DFT (r2SCAN) predicts that monoclinic Na₂Pd₂Sb (space group C2/c, No. 15) has a theoretical energy band gap of 0.0 eV.
DFT (r2SCAN) predicts that tetragonal MnNi₇As₂ (space group I4/mmm, No. 139) has a density of 8.26 g/cm3, a formation energy ΔE_cp relative to the most competing phases of 48 meV/atom, an E_coh of 4.32 eV atom⁻¹ and a total DOS at the Fermi energy of 0.62 per eV per atom.
hybrid DFT (HSE06) predicts that rhombohedral SrHf(BO₃)₂ (space group R3̄, No. 148) has a theoretical energy band gap of 7.1 eV.
the bands' velocities (r2SCAN, with PBEsol's spin-orbit correction) predicts that cubic Sc₃TlB (space group Pm3̄m, No. 221) has an unscreened free-carrier plasma energy (r2SCAN meta-GGA, any SOC correction included) of 2.63 eV.
DFT (r2SCAN) gives monoclinic Th₃Cu₂Ge₄ (space group C2/m, No. 12) a modulus of rigidity (G) of 70 GPa and an elastic modulus of 174 GPa.
DFT (r2SCAN) predicts that rhombohedral Cs₂Hf(BO₃)₂ (space group R3̄m, No. 166) has a total (electronic + ionic) dielectric constant of 8.
DFT (r2SCAN) gives FeCoP (space group Pnma) an E_f of -0.4 eV atom⁻¹.
DFT (r2SCAN) predicts that triclinic Cu₂ZnGeTeS₃ (space group P1, No. 1) (temperature: 300) has a lattice thermal conductivity κ_L in the c direction at 300 K from the phonon BTE with the r2SCAN functional of 6.61 W/m-K.
perturbation theory (r2SCAN) gives tetragonal ordered Mg₀.₂₅Hg₀.₅Cd₀.₂₅S (space group I4̄2m, No. 121) a high-frequency dielectric constant used as input to AMSET of 6.2.
hybrid DFT (HSE06) gives SrSc2S4 (space group Pnma) a theoretical minimum direct band gap of 2.29 eV.
G0W0@r2SCAN (with r2SCAN's spin-orbit coupling added) gives tetragonal AgMg₂GaSe₄ (space group I4̄2m, No. 121) a smallest direct bandgap in single-shot GW (G₀W₀) with spin–orbit effects of 2.93 eV and a theoretical energy of the minimum direct gap above E_g in G₀W₀ with SO coupling of 0.00 eV.
Ziman's formula (on r2SCAN's electron-phonon coupling, with PBEsol's spin-orbit correction) predicts that cubic AuCdIn (space group F4̄3m, No. 216) has a r2SCAN phonon-limited temperature coefficient of resistivity α at 300 K with any correction for spin-orbit coupling of 0.343 % per K.